Calculated properties

* magnesium mercury zinc selenide MgHgZn2Se4 (I-42m, tetragonal): r2SCAN and r2SCAN+rVV10 highest longitudinal-optic (LO) polar mode frequency 329 cm⁻¹